Simulation summary

Compound  System  Theory  Remark  Initial-state O 1s core-level binding energy shift relative to the O average in the defect-free film [eV]  O 1s binding energy shift without final-state effects, relative to the same atom in the absence of the defect [eV]
amorphous gallium-zinc oxide (5:1 Ga:Zn)  O atom (bonded to 3 Ga; 3.62 Å from the defect) at interstitial H (charge +1; as a hydroxyl; nearest metals Ga at 2.3 Å, Zn at 2.4 Å, Zn at 2.8 Å, Ga at 3.0 Å and Ga at 3.3 Å)  r2SCAN  not checked against measurements; a learned potential made the glass; without the cell's charged background, about 0.2 eV higher per unit of positive charge; with the core hole its sign may differ  1.04  0.09
amorphous Ga-Zn oxide (Ga:Zn = 1:5)  O atom (bonded to 4 Zn; to 5 Zn without the defect; 2.99 Å from the defect) at interstitial H (charge +1; as a hydroxyl; nearest metals Zn at 2.4 Å, Zn at 2.5 Å, Zn at 2.6 Å, Zn at 2.8 Å and Zn at 2.8 Å)  r2SCAN  not checked against measurements; a learned potential made the glass; without the cell's charged background, about 0.2 eV higher per unit of positive charge; with the core hole its sign may differ  -0.19  -0.01
amorphous gallium-zinc oxide (1:2 Ga:Zn)  O atom (bonded to 4 Zn; 3.80 Å from the defect) at interstitial H (charge -1; as a hydroxyl; nearest metals Zn at 2.4 Å, Zn at 2.5 Å, Zn at 2.6 Å, Zn at 2.6 Å and Ga at 3.2 Å)  r2SCAN  not checked against measurements; a learned potential made the glass; metals trap two of the electrons, and in HSE06 such forms are almost never as stable as charge +1; includes a lasting rearrangement of the glass; without the cell's charged background, about 0.2 eV higher per unit of positive charge; with the core hole its sign may differ  -0.17  0.19
low-density amorphous InGaZnO4 (5.24 g/cm³)  O atom (bonded to 1 In and 2 Ga; 3.00 Å from the defect) at an O vacancy holding one H (charge -1; as H on metal; the missing O was bonded to 1 In, 1 Ga and 1 Zn; nearest metals Ga at 1.5 Å, Zn at 1.7 Å, In at 2.3 Å, Zn at 3.0 Å and Zn at 3.3 Å)  r2SCAN  not checked against measurements; a learned potential made the glass; it may ionize in a larger cell; metals trap two of the electrons, and in HSE06 such forms are almost never as stable as charge +1; without the cell's charged background, about 0.2 eV higher per unit of positive charge; with the core hole its sign may differ  0.20  -0.47